Computed values

PBEsol predicts that a (100)-oriented HfWO4 surface in P21 (thickness t = 9.8 Å) has a surface formation energy of 1.3 J m-2.
PBEsol predicts that a (010)-oriented PtNiGeSi surface in Pmc21 (thickness t = 17.7 Å) has a mean NN distance of 2.340 Å, a slab thickness d between the centres of the outermost atoms of 16.16 Å and a closest atom–atom distance of 2.294 Å.
PBE predicts that Ir substituting for Pt in TiPtSi in F-43m (1 in 8) (remark: doubtful: the moment doesn't fit the electron count, so bands are partly filled on this k-mesh) has a net spin magnetization integrated over the cell of 0.698 μB and a maximum site-projected spin moment of 0.078 μB.
PBE gives a (110) film of CdS (about 15 Å thick, with Te for the outermost S) a valence band maximum below the vacuum level of 5.0 eV.
r2SCAN+D3(BJ)-ATM gives an ultrathin sheet of NbSnS4 in P2/m (1-layer) an electronic density of states near the Fermi level (within about 0.2 eV) of 0.447 states/eV per atom.
PBE gives HfC in P63/mmc an electronic density of states near the Fermi level (within about 0.4 eV) of 0.095 states/eV per atom.
LDA gives an ultrathin sheet of SnZnTeSe in R3m (2-layer) a cleaving energy of 1.1 J m-2.
r2SCAN gives a sheet of PtS2 in P-3m1 (3 layers) a valence band maximum below the vacuum level of 5.6 eV.
r2SCAN predicts that a slab model of the (100) surface of RuCoGeSi (≈14-Å-thick layer with the outermost Ge substituted by Sn, indices in the ordered crystal's lattice basis) has an electronic density of states near the Fermi level (within about 0.2 eV) of 0.421 states/eV per atom, a spin polarization near the Fermi level of -3.39 % and a maximum site-projected spin moment of 1.012 μB.
PBEsol gives a (0001)-oriented α-quartz SiO2 surface in P3121 (thickness t = 5.5 Å) an electron affinity (EA) of 4.8 eV. Measurements on SiO2 (amorphous) find an electron affinity of 0.9 eV (300 K, approximate).
PBEsol gives In substituting for Si (8-fold site) in ZrCuSi2 in P4/nmm (1 in 16) an electronic density of states near the Fermi level (within about 0.4 eV) of 0.369 states/eV per atom.
PBEsol gives the (100) surface of AuSn2Sb2 in Aea2 (13.1 Å film) a theoretical energy band gap of 0.0 eV.